rSCAN gives ZnCdGeSiO6 in R3, No. 146 (remark: doubtful: it includes the strain energy of another functional's geometry) a formation energy of -2.01 eV per atom.
r2SCAN predicts that TiSnS4 in Imma (remark: doubtful: it includes the strain energy of another functional's geometry) has a formation energy of -0.94 eV per atom.
PBE predicts that ordered ZnSe0.25Te0.75 in Amm2, No. 38 (remark: doubtful: it includes the strain energy of another functional's geometry) has a formation energy of -0.50 eV per atom.
PET-OMat-S+D3(BJ) (machine-learned potential) predicts that Al2NP in R3m has a formation energy of -0.72 eV per atom.